Computed values

nickel monoaluminide [Pm-3m], free-standing (111) nanofilm (thickness 0.74 nm), 9 atomic layers thick, Al-terminated top and bottom, top side covered with 7.1 ordered F adatoms per nm², current in the [10-1] direction at 300 K | RPBE on rescaled r2SCAN geometries (remark: not checked against measurements) | ballistic conductance per width: 8.78 G₀/nm | ballistic conductance per cross-sectional area: 0.899 ×10¹⁵ S/m² | ratio to the bulk's ballistic conductance per area: 0.901 | ratio to the bulk's conductivity (at the same constant relaxation time): 0.808 | ratio to the clean film's ballistic conductance (along the same crystal direction): 0.883
molybdenum phosphide [P-6m2], free-standing (0001) nanofilm (thickness 0.48 nm), 3 atomic layers, P-terminated on both sides, T = 300 K, transport along [1-100] | PBEsol + non-self-consistent spin-orbit coupling on rescaled r2SCAN geometries (remark: not checked against measurements; a lower magnetic state may have been missed) | ballistic conductance per width: 6.91 G₀/nm | ballistic conductance per cross-sectional area: 1.13 ×10¹⁵ S/m² | ratio to the bulk's ballistic conductance per area: 1.83 | ratio to the bulk's conductivity (at the same constant relaxation time): 0.993